Calculations on Ta at the Σ7 (321)[-111] symmetric tilt grain boundary in bcc Mo (one Mo atom replaced by solute per 0.93 nm² of GB, 2.0 Å from the boundary plane) with r2SCAN meta-GGA (remark: this method missed its lab check) yield an E_seg relative to a substitutional site in bulk Mo (negative if bound) of 0.17 eV.